First-principles data

| Crystal | System | Method | Remark | Result |
|---|---|---|---|---|
| N* on Si-terminated TaSi2(10-12) | 1.0 N atoms/nm², most stable site | rev-vdW-DF2 | - | height of N above the clean surface's top atoms -0.18 Å; distance from N to the nearest Si 1.75 Å; distance from N to the nearest Ta 2.01 Å; Bader charge of N -1.63 e |
| one nitrogen atom replacing a host atom in the outermost atomic plane of the stepped (321) face of molybdenum | N relaxes off the site | rev-vdW-DF2 | metastable, as the impurity lies lower away from the site | height of N above the clean surface's top atoms -0.17 Å; displacement of N from the lattice site 1.41 Å; distance from N to the nearest Mo 2.03 Å; Bader charge of N -1.27 e; largest displacement of a host atom 0.30 Å |
| subsurface interstitial N under the Si-terminated hexagonal MoSi2(10-11) surface | 1.4 N atoms/nm², most stable site up to 2.15 Å deep | rev-vdW-DF2 | - | height of N above the clean surface's top atoms -0.75 Å; distance from N to the nearest Si 1.81 Å; distance from N to the nearest Mo 2.13 Å; Bader charge of N -1.82 e |
| N/Ir(111) penetration TS | the most weakly bound atom of an adsorbed layer of 5.2 N atoms/nm² (3 per cell), with the others left on the surface, between its most stable site up to 2.15 Å deep and that 2.15 to 4.3 Å deep | rev-vdW-DF2 | - | height of N above the clean surface's top atoms -1.90 Å; distance from N to the nearest Ir 1.83 Å; distance from N to the nearest other N of the layer 3.53 Å; Bader charge of N -0.77 e |
| N penetration TS at Al3Ta(110) (Al-terminated) | 1.4 N atoms/nm², between its most stable site on the surface and that up to 2.15 Å deep | rev-vdW-DF2 | - | height of N above the clean surface's top atoms -1.42 Å; distance from N to the nearest Al 1.82 Å; distance from N to the nearest Ta 2.01 Å; Bader charge of N -2.21 e |
| one N atom filling a single Si vacancy 3.0 Å beneath the Co/Si-terminated (100) facet of CoSi | N relaxes off the site | rev-vdW-DF2 | run without spin, though it may be magnetic | height of N above the clean surface's top atoms -1.93 Å; displacement of N from the lattice site 1.40 Å; distance from N to the nearest Co 1.81 Å; distance from N to the nearest Si 1.83 Å; Bader charge of N -1.30 e; largest displacement of a host atom 0.38 Å |
| transition state for diffusion of N into the Si-terminated MnP-type RhSi(011) surface | axes b < a < c, 1.3 N atoms/nm², between its most stable site up to 2.15 Å deep and that 2.15 to 4.3 Å deep | rev-vdW-DF2 | a whole plane shifted sideways, so it may depend on the slab's size | height of N above the clean surface's top atoms -4.91 Å; distance from N to the nearest Si 1.72 Å; distance from N to the nearest Rh 2.04 Å; Bader charge of N -1.60 e |
| subsurface interstitial N under the Si-terminated ZrSi2(021) surface | axes c < a < b, 1.6 N atoms/nm², most stable site 2.58 to 5.16 Å deep | rev-vdW-DF2 | - | height of N above the clean surface's top atoms -3.95 Å; distance from N to the nearest Si 1.73 Å; distance from N to the nearest Zr 2.13 Å; Bader charge of N -2.05 e |
| N/Ru(0001) penetration TS | 1.7 N atoms/nm², between its most stable site up to 2.15 Å deep and that 2.15 to 4.3 Å deep | rev-vdW-DF2 | - | height of N above the clean surface's top atoms -2.03 Å; distance from N to the nearest Ru 1.83 Å; Bader charge of N -0.93 e |
| atomic nitrogen on Rh(111) | 1.8 N atoms/nm², most stable site | rev-vdW-DF2 | - | height of N above the clean surface's top atoms 1.08 Å; distance from N to the nearest Rh 1.90 Å; Bader charge of N -0.66 e |
| N substituting for one Nb atom at a depth of 2.2 Å in Nb(110) | N relaxes off the site | rev-vdW-DF2 | metastable, as a structure with a displaced host atom lies over 1 eV lower | height of N above the clean surface's top atoms -1.17 Å; displacement of N from the lattice site 1.62 Å; distance from N to the nearest Nb 2.08 Å; Bader charge of N -1.53 e; largest displacement of a host atom 0.50 Å |